{"formula": "Y2Cu8Al3Ga", "sg": "No. 115", "xc": "LDA", "remark": "doubtful: it includes the strain energy of another functional's geometry", "energy of mixing from YCu4Al2 and YCu4Ga2 in the I4/mmm structure [meV/atom]": -3.181}